Rh2GeAs (Pmc21) by PBEsol → E_f -0.60 eV per atom
4Hc-tantalum diselenide, applied [11-20]–[0001] shear of +6.75% by rev-vdW-DF2 → DOS within ~0.4 eV of EF 0.680 states/eV per atom, E_strained − E_unstrained 3.145 meV per atom, σ_shear -0.011 GPa
TiTaMn4 (P-3m1, no. 164) by SevenNet-0 (machine-learned potential) (remark: without LO-TO splitting) → ω_max(Γ) 297 cm⁻¹
Ba3Sn2O7 (Cmmm, no. 65), (100) plane strained biaxially by -2.4% by rigid-ion Morse (force field) (remark: doubtful: it relaxed to a cell whose proportions differ from the given one's by over 8%) → V/N 14.6 A^3/atom
Hf2AuAs4 (P-4m2, no. 115) by r2SCAN → V/N 19.3 A^3/atom
RuGaO4 (P2_1/c, no. 14) by MACE-MPA-0 (machine-learned potential) → V/N 10.7 A^3/atom
NbMoWReSe8 (Pmm2, no. 25), (010) plane strained biaxially by -0.75% by HSE06+D3(BJ) → V/N 18.5 A^3/atom
FeNi5Au2N2 (I4/mmm, no. 139) by PBEsol+DMFT → largest paramagnetic-state d-shell local moment at long times 2.563 μB, largest instantaneous d-shell magnetic moment 2.781 μB
RuCu3Al6 (P3m1) by PET-OMat-S (machine-learned potential) → bulk modulus K 112 GPa
Cu2HgSiSeS2Te (Cm, no. 8) by PBEsol → lowest zone-center optical phonon frequency (negative if imaginary) 26.02 cm⁻¹
Ce6IrO12 (R-3, no. 148) by SevenNet-l3i5 (machine-learned potential) (remark: without LO-TO splitting) → ω_max(Γ) 465 cm⁻¹
L12 PtNi3 (Pm-3m, no. 221), non-spin-polarized by GW (G0W0 from PBEsol) → DOS within ~0.4 eV of EF 2.263 states/eV per atom